H diffusion along the Σ11 [1-10] symmetric tilt boundary with a (113) boundary plane in fcc Rh by GGA-PBEsol (remark: the same calculation in r2SCAN missed its lab check) -> segregation energy referenced to the solute's lowest-energy site in bulk Rh (negative values favor segregation) -0.18 eV